## Si(100)-(2×1), with one NH2 and one H on each dimer, and every NH2 on the same side of the row, band of the symmetric N-H stretch of NH2 bonded to Si (4 modes per cell) at the reacting site before the step N-H* + MoO2Cl2 → N-MoO2Cl* + HCl, 1.2 nm² cell
DFT-PBEsol results
harmonic band position averaged over modes with intensities as weights: 3390 cm-1

## a-SiO2 terminated by OH at an areal density of 4.1 nm⁻², band of the antisymmetric Si-O stretch of O bonded to two Si (one mode per cell) at the reacting site before the step O-H* + O-SiCl3* → (O)2SiCl2* + HCl (earlier: SiCl4 binds at O-H and loses Cl as HCl), 1.5 nm² cell
r2SCAN+rVV10 results
remark: such values missed their lab check in r2SCAN+rVV10; one small patch, and a learned potential made the glass
harm. freq.: 1111 cm-1
vibrational wavenumber in the harmonic approximation with hydrogen exchanged for deuterium: 1102 cm-1